First-principles data

| crystal | space group | system | method | remark | static dielectric constant |
|---|---|---|---|---|---|
| CaSr2BaO4 | Cmmm | - | DFT (PBEsol) | - | 25.0 |
| Mg2PSb3 | Cmc2_1 | - | r2SCAN meta-GGA | doubtful | 15.7 |
| AuCs2P | Cmcm | - | DFT (PBEsol) | doubtful | 16.2 |
| IrCaNaH6 | F-43m | - | r2SCAN meta-GGA | - | 8.2 |
| FrCsAgGaF6 | F-43m | - | DFT (PBEsol) | - | 9.1 |
| Cs2SrMg2S4 | C2/m | - | r2SCAN+D3(BJ)-ATM | - | 7.9 |
| SnBi2CaO6 | R3 | +1% uniaxial strain parallel to [11-20] | DFT (PBEsol) | - | 36.9 |
| Ba3Zn3SbAs2H3 | R3 | - | DFT (PBEsol) | doubtful | 17.6 |